Simulation summary

PBEsol predicts that an IrAsTe(001) slab [#198] (thickness t = 6.2 Å) has an ionisation energy of 4.86 eV.
PBEsol gives a LaTl5Te4(010) slab [#12] (thickness t = 4.6 Å) an ionisation energy of 4.72 eV.
r2SCAN predicts that the (001) surface of K2ZnF4 [I4/mmm] (13.0 Å film) has an ionisation energy of 5.57 eV.
r2SCAN+rVV10 gives a Ca3N2(11-20) slab [#164] (thickness t = 7.7 Å) an ionisation energy of 2.94 eV.